{"formula": "hydrogenated amorphous silicon carbonitride (SiCN:H) with 39% H (modelled as Si36N22C28H54)", "case": "reaction Si-C + CH3OH → Si-OCH3 + H-C of one molecule with one Si-C bond, at one 1.89 Å bond picked for a low product, with the attacked Si bonded to 1 H, 1 N and 2 C, and the leaving C to 1 H and 3 Si at angles of 90°, 110° and 146° to the bond", "xc": "rev-vdW-DF2 on r²SCAN+rVV10 geometries", "remark": "barely checked against measurements; the glass is a bond-switching model; probably about 0.2 eV too low, to judge by coupled cluster on molecules", "transition state energy ETS (referenced to the free gas and pristine glass) [eV]": 1.08, "reaction barrier measured from the molecule's most stable state beside the bond [eV]": 1.66}
{"formula": "amorphous InGaZnO4 of low density (5.24 g/cm³)", "case": "O atom (of a hydroxyl; neighbours Ga at 1.84 Å (which has 4 O), Zn at 2.00 Å (4 O); H at 0.982 Å; 0.98 Å from the defect) at interstitial H (charge +1; as a hydroxyl; nearest metals Ga at 2.3 Å, Zn at 2.6 Å, Zn at 2.8 Å, Ga at 3.3 Å and In at 3.5 Å)", "xc": "HSE06 on r²SCAN geometries", "remark": "such values missed their lab check; a learned potential made the glass", "¹⁷O quadrupolar coupling constant C_Q [MHz]": 7.70, "EFG tensor asymmetry": 0.50}
{"formula": "F on O's site in amorphous Ga2O3", "case": "at an O site originally bonded to Ga at 1.83 Å, Ga at 1.90 Å, Ga at 1.93 Å, Fermi level at the conduction band minimum, against ½F2 and ½O2", "xc": "r²SCAN", "remark": "a learned potential made the glass; not checked against measurements; one site in one model", "defect formation energy, q = +1 [eV]": 0.28}
{"formula": "Mo2GaC MAX phase", "sg": "P63/mmc", "case": "r2SCAN structure", "xc": "HSE06 + Boltzmann transport with a constant mean free path", "remark": "not checked against measurements", "three-axis-averaged transverse orbital Δρ/ρ(0) at Bℓ = 100 T nm (ℓ the mean free path) [%]": 0.60, "three-axis-averaged transverse orbital Δρ/ρ(0) at Bℓ = 1000 T nm (ℓ the mean free path) [%]": 24, "longitudinal orbital magnetoresistance Δρ/ρ at Bℓ = 100 T nm, averaged over three axes [%]": 0.17, "longitudinal orbital magnetoresistance Δρ/ρ at Bℓ = 1000 T nm, averaged over three axes [%]": 4.3}
{"formula": "wurtzite-phase ZnO(0001) layer between two rhodium (111) contacts held at the same potential", "case": "8 cation planes thick, fcc Rh strained to fit the film, abrupt single-domain model, at the interface that the polarization points toward", "xc": "r²SCAN+rVV10", "remark": "not checked against measurements", "interplanar distance from the film's interfacial cation layer to the nearest electrode plane [Å]": 2.32, "buckling of the first electrode layer [Å]": 0.07, "Bader charge per unit area of the electrode half nearer the interface [e/nm²]": -1.55, "mean Bader charge on the outermost oxygen atoms of the film [e]": -1.24, "maximum vertical offset Δz of the film's O from its outermost cations (positive toward the electrode) [Å]": -0.70}
{"formula": "clean Co(0001) surface", "case": "Mg atom (in C5H5Mg; bonded to 5 C, and to 3 Co of the surface) of reacted MgCp2 (split into C5H5Mg (on Co) and C5H5 (on Co)), at a coverage of 1.19/nm²", "xc": "r²SCAN+rVV10", "remark": "other products may be lower", "magnesium–carbon bond length [Å]": 2.34, "min. Mg-Co bond length (to surface) [Å]": 2.63, "distance from Mg to the farthest surface Co atom bonded to it [Å]": 2.89, "z coordinate relative to the highest non-hydrogen atom of the slab without adsorbate [Å]": 2.3}
{"formula": "reaction Ru(tmm)(CO)3* → Ru(CH2C(CH)CH2)(CO)3* + H* on Ru(10-15)", "case": "tmm: trimethylenemethane", "xc": "harmonic transition-state theory on optB88-vdW//rev-vdW-DF2", "remark": "the same calculation in rev-vdW-DF2 missed its lab check on barriers; it probably has a faster way to split", "decadic logarithm of the forward rate coefficient in s⁻¹ at 200 °C": 6.2, "decadic logarithm of the forward rate coefficient in s⁻¹ at 300 °C": 7.5, "decadic logarithm of the forward rate coefficient in s⁻¹ at 400 °C": 8.5, "log10 of the reverse rate constant in s⁻¹ at 300 °C, per site at unit coverages": 0.6, "log10 of the reaction probability per incident gas molecule at 300 °C": 0.0}
{"formula": "TaSi₂ (tantalum disilicide)", "sg": "P6₂22, #180", "case": "Au diffusion by exchange with a vacancy, Si-site substitutional–vacancy pair, vacancy also on the Si site", "xc": "r²SCAN", "remark": "this method missed its lab check", "extrinsic diffusion activation energy (fixed vacancy concentration) [eV]": 0.85}
{"formula": "bare C54-phase TiSi₂(001)", "case": "surface Ti atom (bonded to 2 H and 8 Si, and to Si of the adsorbate; 0.1 Å above the adsorbate-free surface's top heavy atom) beside reacted trisilylamine (split into H8NSi3 (on Si and Ti) and H (on Si and Ti)), at a coverage of 0.64/nm²", "xc": "PBEsol ΔSCF on r²SCAN+rVV10 geometries", "remark": "its lab check passed, but had no case like this; the thin slab distorts; the surface is metastable, as it has a lower form; other products may be lower", "XPS chemical shift of Ti 2p3/2 from the substrate component [eV]": 0.60}
{"formula": "electron-impact cracking of ReO₂ gas to ReO⁺ + O + 2e⁻", "xc": "ωB97M-V//ωB97X-D3(BJ)", "remark": "not checked against measurements; a ground state's spin is unsure", "reaction threshold energy from thermochemistry at 0 K [eV]": 15.16}
{"formula": "freestanding (100)-oriented brookite (Pbca) TiO₂ film 6 cation layers thick", "case": "indexing cell 9.2 Å × 5.4 Å × 5.1 Å, NH₃ uptake of 1 per 28 Å² per side", "xc": "one-shot HSE06 on r²SCAN+rVV10 orbitals and geometries", "remark": "not checked against measurements; sensitive to the arrangement of H; the k-mesh can miss a band edge", "E_vac − E_VBM averaged over both surfaces [eV]": 6.88}
{"formula": "Li + Pd system (two neutral atoms in free space)", "case": "lowest state found, positive when the dipole vector (− to +) points toward Pd", "xc": "scalar-relativistic r²SCAN", "net electric dipole at a pair distance of 1.4 Å [D]": -2.71, "net electric dipole at a pair distance of 1.5 Å [D]": -2.69, "net electric dipole at a pair distance of 1.6 Å [D]": -2.76, "net electric dipole at a pair distance of 1.8 Å [D]": -3.12}